DFT results

Task: estimate the PBEsol at r²SCAN's lattice result for As on Si's site next to S on Si's site in diamond cubic Si (Fd-3m) (charge 0, Cs but nearly C3v symmetry).
Answer: mean distance from S to 3 Si neighbours (for the defect's S, 64-site cell, one k-point) 2.296 Å